{"formula": "rhombohedral CoK2Te3O12", "sg": "R-3m, no. 166", "xc": "r²SCAN", "quadrupole coupling size (Co) [MHz]": 117, "highest NQR line (Co) [MHz]": 25.0, "field gradient Vzz (Te) [×10²¹ V/m²]": -19.5, "field gradient's asymmetry (Te)": 0.11}